{"formula": "Ni2CuTe6", "sg": "C2/m, monoclinic", "xc": "rVV10", "E_f [eV per atom]": -0.11}